First-principles data

Calculations on Al2TeSe4 in #87 with MS2 yield a hole effective mass (harmonic mean over directions) of 0.969 m₀.

With DFT (PBEsol), we obtain for NbMnPt2 in #139 (remark: not the ground state) an E_f of -0.5 eV/atom.